First-principles data

rubidium tin telluride Rb2SnTe4 (space group P21/c) | DD-RSH-CAM with spin-orbit coupling | calculated VBM–CBM gap: 1.98 eV